Formula; Symmetry; Case; Theory; Result
orthorhombic YCu3Ga2; Cmmm; -; OFR2; density of states within about 0.2 eV of the Fermi level 0.349 states/eV per atom
hexagonal PtSn; P6_3/mmc; on the lattice of TiSn; DFT-PBEsol; "density of states within about 0.2 eV of the Fermi level 0.392 states/eV per atom; mean Fermi velocity 8.881 10⁵ m/s"